First-principles data

monoclinic SnGeSiS6 (P21/c, No. 14)
functional: r2SCAN+rVV10
crystal density: 3.25 g/cm³
E_hull (compound itself excluded from the hull): 15 meV/atom
E_coh per atom: 3.97 eV per atom

orthorhombic Na2FeN2 (Ibam, No. 72)
functional: DFT (PBEsol)
crystal density: 3.46 g/cm³
E_hull (compound itself excluded from the hull): 66 meV/atom
electronic density of states at the Fermi level N(EF): 0.44 per eV per atom

CaIrAs (P213)
functional: r2SCAN+rVV10
calculated band gap: 0.00 eV

hexagonal ZrTiMn3Si (P63mc, No. 186)
functional: r2SCAN meta-GGA
E_f: -0.38 eV per atom

Cd2SeI2 (P-3m1)
functional: QSGW
calculated band gap: 2.47 eV

trigonal Nb6Mn6BeSi3As2 (P3, No. 143), double counting: fixed, bands: r2scan, kelvin: 600
functional: r2SCAN+DMFT at 600 K with a fixed double counting
magnetic-ion character at the poorer band edge in DMFT, set to 0 if gapless or if a wide band determines the gap: 0.00 %

triclinic CrHfTiO7 (P-1, No. 2)
functional: r2SCAN+rVV10
calculated Eg^dir: 2.72 eV

tetragonal Mn2Zn (I4/mmm, No. 139)
functional: r2SCAN meta-GGA
volume: 14.3 Å^3/atom

orthorhombic perovskite SrTcO3(0 1 0) slab (Pnma, No. 62)
functional: r2SCAN meta-GGA
surface formation energy: 1.39 J m⁻²

triclinic BaCrHfO6 (P-1, No. 2)
functional: r2SCAN meta-GGA
E_f: -2.90 eV per atom

cubic AgCo3Ru4O12 (Im-3, No. 204)
functional: r2SCAN meta-GGA
modulus of elasticity in shear: 72 GPa
elastic modulus: 197 GPa

orthorhombic Fr5Sr3PtBi3(0 1 0) slab (Pmn21, No. 31)
functional: r2SCAN+rVV10
ionization potential (IP): 2.53 eV

Sr8Co3Ga4CrAs4O12 (P-42m)
functional: r2SCAN meta-GGA
K0: 94 GPa

monoclinic ErHfZnSi2 (C2/m, No. 12)
functional: r2SCAN meta-GGA
volume: 18.0 Å^3/atom

cubic LiMn2Si (Fm-3m, No. 225)
functional: r2SCAN meta-GGA
total magnetic moment per atom: 0.00 μB/atom

Ca3CuNi2N3 (Cccm)
functional: DFT (PBEsol)
crystal density: 4.36 g/cm³
E_hull (compound itself excluded from the hull): 21 meV/atom
electronic density of states at the Fermi level N(EF): 0.18 per eV per atom

LaTiVO6 (P-1)
functional: r2SCAN meta-GGA
volume: 14.1 Å^3/atom

tetragonal CrMo2O6 (P42/mnm, No. 136)
functional: r2SCAN+U
maximum local moment m_max: 2.45 μ_B
saturation magnetization: 0.71 T
energetic preference for ferromagnetism over the lowest-lying alternative ordering: 31 meV per magnetic atom

orthorhombic FeAsTe(0 0 1) slab (Pbca, No. 61), nonmagnetic calculation
functional: r2SCAN meta-GGA
ionization potential (IP): 4.92 eV

triclinic CrHf3N5 (P-1, No. 2)
functional: r2SCAN meta-GGA
maximum local moment m_max: 2.39 μ_B
saturation magnetization: 0.00 T
energetic preference for ferromagnetism over the lowest-lying alternative ordering: -33 meV per magnetic atom

Ti3RuGa2Ge3 (P1)
functional: r2SCAN meta-GGA
volume: 16.3 Å^3/atom

tetragonal Ba2Ti5O9 (P4/mmm, No. 123)
functional: DFT (PBEsol)
remark: the magnetic order is undecided
maximum local moment m_max: 0.08 μ_B
saturation magnetization: 0.02 T
absolute spin polarisation at the Fermi level: 10 %
energetic preference for ferromagnetism over the lowest-lying alternative ordering: 1 meV per magnetic atom

Mo3Be4B4 (I4/mmm)
functional: a learned potential, on a structure that the potential relaxed and DFT didn't
volume of the MLFF-optimized structure without DFT optimization: 8.79 Å^3/atom
ΔEf with both energy and relaxation from an ML potential instead of DFT: -0.286 eV per atom
ML-potential decomposition energy (negative if stable, structure relaxed by the potential and not by DFT): 38 meV/atom

BiTi2O5 (P21/m)
functional: r2SCAN+U+rVV10
crystal density: 6.02 g/cm³
E_hull (compound itself excluded from the hull): 61 meV/atom
electronic density of states at the Fermi level N(EF): 0.06 per eV per atom